Simulation summary

α-Al2O3 (space group R-3c), C on O's site next to Zr on Al's site, charge 0, spin 1/2, about C1 symmetry, nucleus: O with 3 Al at 1.84 to 1.98 Å and 1 Zr at 2.08 Å, 4.05 Å from the atom with the most spin by HSE → ¹⁷O isotropic hyperfine coupling constant -17.3 MHz, ¹⁷O anisotropic hfi parameter (A∥ − a)/2 -4.88 MHz, nuclear quadrupole coupling constant of ¹⁷O 2.35 MHz, electric field gradient asymmetry parameter 0.77, ∫(ρ↑ − ρ↓) dV over the atom's Voronoi cell 0.026 electrons, s-projected spin magnetization within the atom's PAW sphere 0.002 electrons